Calculated properties

compound, system, theory, remark, result
reaction Sc(Me-amd)* → Sc* + Me-amd* on Al/Sc-terminated Al3Sc(111), "Me-amd: N,N'-dimethylacetamidinate", RPBE//rev-vdW-DF2, this method puts whole depositions too far uphill, reaction energy (each species adsorbed separately) 1.74 eV
surface reaction RuOF4_ads → RuOF3_ads + F_ads on single-crystal Ru(0001), -, RPBE//rev-vdW-DF2, this method puts whole depositions too far uphill, reaction energy (each species adsorbed separately) -0.56 eV
surface reaction CH3CHCH2_ads → CH2CHCH2_ads + H_ads on single-crystal Rh(111), -, r2SCAN+rVV10//rev-vdW-DF2, not checked against measurements; the slab's lower magnetic state isn't used, reaction energy (each species adsorbed separately) -0.47 eV
"otherwise clean Si(001)-2×1, strained by −1.5% in its plane", "reaction GeH3* → GeH2* + H* (decomposition of an adsorbed fragment; the group's H moves to a surface Si atom that is three or more bonds from its site, and its Ge atom bonds to a surface Si atom that is bonded to its site) at the two atoms of one dimer (Si-GeH3 and Si-H), 2.29 nm² cell", rev-vdW-DF2//r2SCAN+rVV10, not checked against measurements; a bare dimer is flat rather than buckled in some state, "reaction energy (to the product, at the best site found) -0.41 eV"
hydrogenated amorphous silicon nitride (SiN:H) with 20% H (modelled as Si44N62H26), "reaction Si-N + H2S → Si-SH + H-N of one molecule with one Si-N bond, at one 1.79 Å bond picked for a low transition state, for a low product and as typical, with the attacked Si bonded to 1 H and 3 N, and the leaving N to 1 H and 2 Si at angles of 109° and 136° to the bond", PBE0-D3(BJ) on r2SCAN+rVV10 geometries, the same calculation in r2SCAN+rVV10 missed its lab check on reaction energies; the glass is a bond-switching model; includes a lasting rearrangement of the glass, "reaction energy (from the free gas and the empty glass, negative if favourable) -1.36 eV"
amorphous SiO2 film surface with an areal OH density of 4.1/nm², "reaction O-H* + Hf(MeCp)2Me2 → O-Hf(MeCp)2Me* + CH4 (Hf(MeCp)2Me2 = dimethylbis(methylcyclopentadienyl)hafnium) at a full inhibitor layer of acetic acid (bound by AcOH + OH* → C2H3O2* + H2O; 3.4 per nm²), less one molecule per cell,, supercell area of 1.45 nm²", rev-vdW-DF2//r2SCAN+rVV10, not checked against measurements; one patch of a glass that a learned potential made; the slab has a lower form, reaction energy (from the separated reactants to the adsorbed products) -2.22 eV
the reaction CH4* → CH3* + H* on W(110), -, rev-vdW-DF2, not checked against measurements, reaction energy (each species adsorbed separately) -0.86 eV
the reaction cyclo[C(CH2CH3)(SiI)CHCHCHCH]* → (EtCp)* + SiI* on Ru/Si-terminated CsCl-type RuSi(110), -, optB88-vdW//rev-vdW-DF2, not checked against measurements, reaction energy (each species adsorbed separately) 0.10 eV